{"compound": "MgO", "space_group": "Fm-3m", "system": "Pd on Mg's site, neutral, 2 unpaired electrons, 1e20 defects/cm³", "method": "r2SCAN + T-matrix and Boltzmann transport", "remark": "this method missed its lab check; leaves out scattering by the defect's spin or reorientation", "reduction of the lattice thermal conductivity at 300 K [%]": 24, "added thermal resistivity at 300 K [m K/kW]": 5.9}
{"compound": "zinc-blende InAs", "space_group": "F-43m", "system": "W on In's site, charge +1, 2 unpaired electrons, no free-carrier scattering, 1e20 defects/cm³", "method": "PBEsol (partly with r2SCAN force constants) + T-matrix and Boltzmann transport", "remark": "the same calculation in r2SCAN missed its lab check on dopants that give free carriers; the defect's scattering is probably a little low; leaves out scattering by the defect's spin or reorientation; the host's gap nearly or wholly closes in this functional", "reduction of the lattice thermal conductivity at 300 K [%]": 32, "added thermal resistivity at 300 K [m K/kW]": 23}
{"compound": "β-Ga2O3", "space_group": "C2/m", "system": "interstitial Si, charge +4, no free-carrier scattering, 1e20 defects/cm³, averaged over directions", "method": "r2SCAN + T-matrix and Boltzmann transport", "remark": "this method missed its lab check on dopants that give free carriers; the defect's scattering is probably a little low; probably a little high, from the phonon mesh; rough, as a distortion around the defect is nearly unstable", "reduction of the lattice thermal conductivity at 300 K [%]": 50, "added thermal resistivity at 300 K [m K/kW]": 53}
{"compound": "cassiterite (stannic oxide)", "system": "P replacing O, charge +3, P relaxed off the site, like an interstitial beside a vacancy, no free-carrier scattering, 1e20 defects/cm³, averaged over directions", "method": "PBEsol (partly with r2SCAN force constants) + T-matrix and Boltzmann transport", "remark": "the same calculation in r2SCAN missed its lab check on dopants that give free carriers; the defect's scattering is probably a little low", "reduction of the lattice thermal conductivity at 300 K [%]": 56, "added thermal resistivity at 300 K [m K/kW]": 33}
{"compound": "sapphire (aluminium oxide)", "system": "vanadium replacing Al, neutral, 2 unpaired electrons, 1e20 defects/cm³, averaged over directions", "method": "HSE06 (partly with r2SCAN force constants) + T-matrix and Boltzmann transport", "remark": "the same calculation in r2SCAN missed its lab check; leaves out scattering by the defect's spin or reorientation", "reduction of the lattice thermal conductivity at 300 K [%]": 7.4, "added thermal resistivity at 300 K [m K/kW]": 2.2}
{"compound": "ZnInGaO4", "space_group": "R3m", "system": "B on In's site, ordered model, charge +3, 1 unpaired electron, B relaxed off the site, no free-carrier scattering, 1e20 defects/cm³, averaged over directions", "method": "r2SCAN + T-matrix and Boltzmann transport", "remark": "this method missed its lab check on dopants that give free carriers; the defect's scattering is probably a little low; leaves out scattering by the defect's spin or reorientation; the real, disordered material conducts heat much less well; probably a little high, from the phonon mesh", "reduction of the lattice thermal conductivity at 300 K [%]": 39, "added thermal resistivity at 300 K [m K/kW]": 26}
{"compound": "β-carborundum", "system": "Mn replacing Si, neutral, 3 unpaired electrons, 1e20 defects/cm³", "method": "r2SCAN + T-matrix and Boltzmann transport", "remark": "this method missed its lab check; leaves out scattering by the defect's spin or reorientation; rough, as its electronic state depends on the k-points; rough, as an atom is too loosely held to be harmonic; sensitive to a small gap between the defect's levels", "reduction of the lattice thermal conductivity at 300 K [%]": 84, "added thermal resistivity at 300 K [m K/kW]": 11}
{"compound": "C", "space_group": "Fd-3m", "system": "Mo on C's site, charge +2, Mo relaxed off the site, no free-carrier scattering, 1e20 defects/cm³", "method": "r2SCAN + T-matrix and Boltzmann transport", "remark": "this method missed its lab check on dopants that give free carriers", "reduction of the lattice thermal conductivity at 300 K [%]": 83, "added thermal resistivity at 300 K [m K/kW]": 2.1}